transition-state theory on HSE06-D3(BJ)//r2SCAN+rVV10 gives the reaction Ru(tmm)(CO)3 → Ru(tmm)(CO)2* + CO (Ru(tmm)(CO)3 = tricarbonyl(trimethylenemethane)ruthenium) at a full inhibitor layer of butanoic acid (bound by nPrCOOH + OH* → C4H7O2* + H2O; 0.7 per nm²) on methylated amorphous SiO2 (a model of SiOCH), with 2.8 Si-CH3 and 1.4 OH per nm² (1.45 nm² cell, gas at 10 Pa) (remark: not checked against measurements; an unconfirmed saddle; one patch of a glass that a learned potential made; the slab may have a lower form; with estimated vibrations) a log10 of the net turnover frequency in s⁻¹ at 150 °C, neglecting competing reactions of -15.0, a log10 of the net turnover frequency in s⁻¹ at 250 °C, neglecting competing reactions of -12.2 and a log10 of the net turnover frequency in s⁻¹ at 350 °C, neglecting competing reactions of -10.3.
transition-state theory on optB88-vdW//r2SCAN+rVV10 gives the reaction N-H* + HfCp(NMe2)3 → N-Hf(C5H5)(NMe2)2* + HNMe2 (HfCp(NMe2)3 = (cyclopentadienyl)tris(dimethylamido)hafnium) at a full inhibitor layer of hexafluoroacetylacetone (enol) (bound by Hhfac + NH2* → C5HO2F6* + NH3; 1.7 per nm²) on non-crystalline Si₃N₄ with 4.3 surface NH₂ and 4.3 surface NH per square nanometer (1.16 nm² supercell, gas pressure 10 Pa) (remark: not checked against measurements; a spectator ligand has slipped on or left its metal; an unconfirmed saddle; its edge-sharing tetrahedra may be unusually reactive; one patch of a glass that a learned potential made; the separated products may be too high; the slab has a lower form; with estimated vibrations) a log10 of the net turnover frequency in s⁻¹ at 150 °C, neglecting competing reactions of -19.8, a log10 of the net turnover frequency in s⁻¹ at 250 °C, neglecting competing reactions of -16.9 and a log10 of the net turnover frequency in s⁻¹ at 350 °C, neglecting competing reactions of -14.8.
transition-state theory on rev-vdW-DF2//r2SCAN+rVV10 gives the reaction C4H9S* → C4H9* + S* at a full inhibitor layer of butanethiol (bound by BuSH → C4H9S* + ½ H2; 5.7 per nm²) on Ru(0001) (clean surface) (1.57 nm² of surface per supercell) (remark: r2SCAN+rVV10 missed its lab check on layers' densities and losses; the loss may only thin the layer; the product can fall back, so it assumes a further step that takes 1 s; the products may lie far above their lowest places) a log10 of the net turnover frequency in s⁻¹ at 150 °C, neglecting competing reactions of -3.0, a log10 of the net turnover frequency in s⁻¹ at 250 °C, neglecting competing reactions of -2.4, a log10 of the net turnover frequency in s⁻¹ at 350 °C, neglecting competing reactions of -2.0 and a log10 of the net turnover frequency in s⁻¹ at 450 °C, neglecting competing reactions of -1.8.
transition-state theory on optB88-vdW//r2SCAN+rVV10 predicts that the reaction [C6H5N3]* + Mo(CO)6 → [C6H5N3]Mo(CO)5* + CO at a full inhibitor layer of benzotriazole (bound by benzotriazole → C6H5N3*; 2.0 per nm²) on bare W(110) (1.48 nm² cell, gas at 10 Pa) (remark: not checked against measurements; with estimated vibrations) has a log10 of the net turnover frequency in s⁻¹ at 150 °C, neglecting competing reactions of -9.4, a log10 of the net turnover frequency in s⁻¹ at 250 °C, neglecting competing reactions of -8.1 and a log10 of the net turnover frequency in s⁻¹ at 350 °C, neglecting competing reactions of -7.2.
transition-state theory on rev-vdW-DF2//r2SCAN+rVV10 predicts that the reaction O-H* + Hf(NMe2)4 → O-Hf(NMe2)3* + HNMe2 (Hf(NMe2)4 = tetrakis(dimethylamido)hafnium) at a full inhibitor layer of iodoethane (bound by EtI → C2H5* + I*; 1.7 per nm²), less one molecule per cell, on amorphous HfO2 with 6.7 OH per nm² (1.19 nm² cell, gas at 10 Pa) (remark: not checked against measurements; one patch of a glass that a learned potential made; other bonds change too; with estimated vibrations) has a log10 of the net turnover frequency in s⁻¹ at 150 °C, neglecting competing reactions of 2.2, a log10 of the net turnover frequency in s⁻¹ at 250 °C, neglecting competing reactions of 0.7 and a log10 of the net turnover frequency in s⁻¹ at 350 °C, neglecting competing reactions of -0.4.